Calculated properties

P-dimer-terminated (2×2)-InP(100) with a single H on every dimer, etch step *PH + HCl(g) → Cl (on 2 In) + *PH-H (HCl splitting its H-Cl bond), 1.39 nm² supercell | r2SCAN+rVV10 | d_P-H (new bond, product): 1.42 Å
amorphous mixed oxide of indium, gallium and zinc in the atomic proportions 1:4:1, Zn atom (with a share of the trapped electrons; neighbours O at 1.98 and 2.07 Å; nearest metal Ga at 2.47 Å; 1.25 Å from the defect) at an O vacancy (charge 0; the missing O was bonded to 2 Ga and 1 Zn; nearest metals Zn at 1.3 Å, Ga at 1.5 Å, Ga at 2.9 Å, Ga at 3.2 Å and Ga at 3.3 Å) | HSE06 on r2SCAN geometries (remark: such values missed their lab check; a learned potential made the glass; the sign means little, as η is near 1) | ⁶⁷Zn quadrupole coupling C_Q (eQV_zz/h): -34.6 MHz | EFG asymmetry parameter η: 0.90
Ge–Si bond scission in aqueous Ge(SiH₃)₂(OH)-SiH₃, a molecular model of SiGe, by H2O with the aid of NH₃, 3 added explicit waters, c(etchant) = 1 mol/L, along the associative path | ωB97M-V/C-PCM//B3LYP-D4 (remark: this method missed its lab check) | Gibbs free energy of the reactant complex relative to the separated reactants at 25 °C: 19.7 kJ mol⁻¹ | relative free energy ΔG of the adduct IM1 at 25 °C (separated reactants taken as zero): 53.8 kJ mol⁻¹ | G_rel of intermediate 2 after bond scission and attachment of a new group to the center (25 °C, reference: separated reactants): 125.4 kJ mol⁻¹ | free energy of the H-transfer transition state TS3 relative to the isolated reactants at 25 °C: 130.1 kJ mol⁻¹ | relative free energy of the product complex (PC) at 25 °C, with the sum of the isolated reactants set to zero: 2.8 kJ mol⁻¹
alpha-quartz GeO₂, F dopant on an O site neighboring a Si dopant on a Ge site, charge +1, C1 symmetry, local vibrational mode: the 5th highest of 9, in a phonon gap | DFT-r2SCAN (remark: its lab check passed, but had no case like this) | harmonic vibrational wavenumber: 661 cm^-1 | harmonic wavenumber for ²⁸Si → ³⁰Si isotopic substitution at the Si atom of the defect: 654 cm^-1